DFT results

Within AM05, YScCO (P6_3mc, No. 186) is found to have a cell volume per atom of 15.1 Å^3/atom. W2SSeTe2 (P3m1, No. 156) was studied in evGW0@PBEsol, where its calculated electronic band gap equals 0.79 eV. LiAuZn2Ge (I4mm, No. 107) was studied in PBEsol+SOC, where its near-Fermi-level density of states (DOS, window half-width ≈ 0.2 eV) equals 0.356 states/eV per atom. Within DFT-HSE06, Ag8Ge (I4/mmm, No. 139) is found to have a calculated electronic band gap of 0.00 eV. Cs2CrClBr5 (I4mm, No. 107) (spins ferromagnetic) was studied in AM05, where its calculated electronic band gap equals 0.00 eV. AuAgSn4 (Fd-3m, No. 227) was studied in BEEF-vdW, where its near-Fermi-level density of states (DOS, window half-width ≈ 0.4 eV) equals 0.479 states/eV per atom. CrFe3 (R-3m, No. 166) was studied in DFT-r2SCAN (remark: doubtful: it includes the strain energy of another functional's geometry), where its E_f equals 0.21 eV/atom. Au5NiAs (P4/mmm, No. 123) was studied in PET-OMat-S (machine-learned potential), where its VRH shear modulus G equals 20.73 GPa, its VRH Young's modulus equals 58.60 GPa, its elastic modulus C11 equals 137.0 GPa, its elastic modulus C12 equals 99.46 GPa, its elastic modulus C13 equals 102.0 GPa and its elastic modulus C33 equals 133.9 GPa.